Calculated properties

Mg-Pt-Bi compound MgPtBi [F-43m] by derived from the RPA on a second structure type (on r2SCAN's orbitals) → absolute value of ΔE_RPA relative to the PbFCl structure type 92 meV/atom
half-Heusler ScPtBi by derived from the RPA on a second structure type (on r2SCAN's orbitals) → absolute value of ΔE_RPA relative to the PbFCl structure type 230 meV/atom